DFT results

Within LAK, Hf3ZrO8 [#12] is found to have a volume of 12.8 Å³ per atom.